Calculated properties

According to r²SCAN, K₂GdO₃ (#10) has a cell volume per atom of 17.4 Å^3/atom.

At the r²SCAN level, YMgSi (#139) shows a rigidity modulus of 57 GPa and a modulus of elasticity of 135 GPa.

According to r2SCAN with independent particles and G0W0's gap, where absorption reaches 1 per μm, Sr₂FeH₆ (#225) (gap: G0W0, wavelength: 589, thickness: 500) (remark: by direct transitions alone, 0.46 eV above the indirect gap) has an absorption onset (α = 1 μm⁻¹) of 3.34 eV.

At the HSE level, tin(II) monofluorophosphate (#9) shows a calculated band gap Eg of 4.54 eV.

According to an independent-particle absorption spectrum (r2SCAN, shifted to HSE06's gap), EuSiF₆ (#166) (gap: HSE06, wavelength: 589, thickness: 500) has an Abbe number of 69.5.

At the r²SCAN level, PbZn₂O₄ (#227) shows a ΔEf of -1.30 eV per atom.

At the r²SCAN level, CaRhP (#109) shows a ρ_calc of 5.06 g/cm³, an atomisation energy per atom of 4.76 eV per atom and a N(EF) of 0.493 per eV per atom.

According to a study of an altermagnet's splitting in HSE06 (with r2SCAN's k-mesh correction), NaMoF₄ (#14) has a HSE06 mean altermagnetic band splitting of 0.015 eV.